DFT results

| formula | system | theory | remark | Bader charge of Mo (ground state) [e] | Bader charge of Mo (with the core hole, counting its charge) [e] | range of the initial-state Mo 3d5/2 shifts over the like atoms (highest less lowest) [eV] |
|---|---|---|---|---|---|---|
| bare Mo(110) | surface Mo atom (bonded to 10 Mo, and to F of the adsorbate; level with the adsorbate-free surface's top heavy atom; one of 4 alike) beside reacted F2 (split into 2 × F (on Mo)), coverage 0.89 per nm² | r2SCAN on r2SCAN+rVV10 geometries | other products may be lower | 0.20 | -0.22 | 0.09 |